Simulation summary

compound; space group; method; remark; mixing enthalpy with respect to P4/mmm SrCuO2 and P4/mmm BaCuO2 [meV per atom]
BaCu3O6Sr2; C2/m; DFT-LDA; doubtful: it includes the strain energy of another functional's geometry; 13.54